{"compound": "Zn in fcc Ir (at the Σ3 (111)[1-10] coherent twin STGB)", "system": "taking the place of iridium atoms, 3.12 solute atoms per square nanometre", "method": "r²SCAN", "minimum Zn-Ir internuclear distance [Å]": 2.71, "QTAIM (Bader) atomic charge of the Zn solute [e]": 0.68, "GB expansion along the plane normal, referenced to the clean GB [Å]": -0.01}